r2SCAN+rVV10 predicts that a free-standing (101) slab of polar orthorhombic (Pca21) Hf$_{0.5}$Zr$_{0.5}$O$_{2}$ with 4 cation layers (polar axis: c, ordering: alternate Hf and Zr planes, adsorbates: none) (remark: not checked against measurements) has an average bond length of 2-fold coordinated O at the negative polar surface of 1.99 Å, an average net Bader charge of O with 2 cation neighbors at the P− surface of -1.25 e, an average bond length of 3-fold coordinated O at the negative polar surface of 2.12 Å and an average net Bader charge of O with 3 cation neighbors at the P− surface of -1.30 e.